Simulation summary

atomic O adlayer on Al/Ru-terminated RuAl(110), slab cell with a surface area of 1.01 nm² / rev-vdW-DF2 (remark: not checked against measurements; the surface itself rearranges; at best metastable in rev-vdW-DF2; lies above a mixture of thinner and denser layers in rev-vdW-DF2; may be far too high, as forms that rebuild the surface were set aside) / E_form per adsorbate (mean, 12.8 nm⁻², O₂(g) reference): -3.03 eV
an adlayer of SiCl on Si/Ti-terminated Ti5Si3(0001), 1.44 nm² cell / optB88-vdW//rev-vdW-DF2 (remark: not checked against measurements; at best metastable in rev-vdW-DF2; the program warned about an electronic state) / ΔEf per adsorbate at θ = 5.6 nm⁻² (ref. SiH₄(g), HCl(g), H₂(g)): -1.52 eV
H/Ir(100) adlayer system with atomic H, slab cell with a surface area of 1.19 nm² / r2SCAN+rVV10//rev-vdW-DF2 / E_form per adsorbate (mean, 0.8 nm⁻², H₂(g) reference): -0.79 eV / E_form per adsorbate (mean, 2.5 nm⁻², H₂(g) reference): -0.80 eV / E_form per adsorbate (mean, 5.0 nm⁻², H₂(g) reference): -0.80 eV / E_form per adsorbate (mean, 7.6 nm⁻², H₂(g) reference): -0.81 eV / E_form per adsorbate (mean, 10.1 nm⁻², H₂(g) reference): -0.82 eV / E_form per adsorbate (mean, 13.4 nm⁻², H₂(g) reference): -0.83 eV
Cl* on Al-terminated D023-ZrAl₃(110), slab cell with a surface area of 1.47 nm² / optB88-vdW//rev-vdW-DF2 (remark: not checked against measurements) / E_form per adsorbate (mean, 9.5 nm⁻², Cl₂(g) reference): -2.27 eV / E_form per adsorbate (mean, 10.2 nm⁻², Cl₂(g) reference): -2.23 eV
an adlayer of CHC on Al/Cu-terminated η2-CuAl(001) (axes b < c < a), 1.23 nm² cell / rev-vdW-DF2 (remark: not checked against measurements) / average formation energy per adsorbate at a coverage of 0.8 nm⁻², relative to gas-phase CH₄ and H₂: 3.58 eV